First-principles data

## Cu2MoSe4 in I-42m
r2SCAN+rVV10 results
Mo–Se nearest-neighbor distance: 2.36 Å
Cu–Se nearest-neighbor distance: 2.40 Å

## MnIn2HfO6 in R3
r2SCAN+U results
Hf–O nearest-neighbor distance: 2.04 Å
In–O nearest-neighbor distance: 2.12 Å
Mn–O nearest-neighbor distance: 2.12 Å

## Y2InGa2 in P4/mbm
r²SCAN results
smallest gallium–gallium separation d_min: 2.53 Å
In–Ga nearest-neighbor distance: 2.86 Å
Y–Ga nearest-neighbor distance: 3.02 Å

## Fr4CuSb2Cl12 in C2/m
r2SCAN+rVV10 results
Cu–Cl nearest-neighbor distance: 2.33 Å
Sb–Cl nearest-neighbor distance: 2.47 Å
Fr–Cl nearest-neighbor distance: 3.61 Å

## Cr2CoRh9 in P4/mmm
r²SCAN results
Co–Rh nearest-neighbor distance: 2.65 Å
smallest rhodium–rhodium separation d_min: 2.65 Å
Cr–Rh nearest-neighbor distance: 2.67 Å

## Cs4Sn2Te7 in C2/c
r2SCAN+rVV10 results
Sn–Te nearest-neighbor distance: 2.70 Å
smallest tellurium–tellurium separation d_min: 2.74 Å
Cs–Te nearest-neighbor distance: 3.80 Å

## C10H9AgF3N3O3S in P-1
r2SCAN+rVV10 results
C–H nearest-neighbor distance: 1.08 Å
C–N nearest-neighbor distance: 1.15 Å
C–F nearest-neighbor distance: 1.34 Å
O–S nearest-neighbor distance: 1.45 Å
Ag–N nearest-neighbor distance: 2.16 Å

## La2RhB10 in Pbam
r²SCAN results
smallest boron–boron separation d_min: 1.70 Å
Rh–B nearest-neighbor distance: 2.24 Å
La–B nearest-neighbor distance: 2.96 Å